HISS gives interstitial oxygen near the interface of SiO2 on Si3N4 (1.5 Å deep in the amorphous Si3N4 measured from interface #2, number of Si bonds 3 for charge +2 e and 2 for charge -2 e) (remark: one site in one model; shallow levels aren't counted; includes a wider rearrangement of the stack; the defect moves or rebonds away from this site; its depth differs with its charge) a stable charge with the Fermi level at the VBM of amorphous Si3N4 of 2 e and a stable charge with the Fermi level at the CBM of amorphous Si3N4 of -2 e.

TASK predicts that interstitial H near the interface of amorphous Al2O3 on amorphous Si3N4 (2.3 Å into the amorphous Si3N4 from interface 2, bonded to 1 N at charge +1, bonded to 1 Al + 1 Si at charge -1) (remark: one site in one model; shallow levels aren't counted; its depth differs with its charge) has a stable charge with the Fermi level at the VBM of amorphous Si3N4 of 1 e and a stable charge with the Fermi level at the CBM of amorphous Si3N4 of -1 e.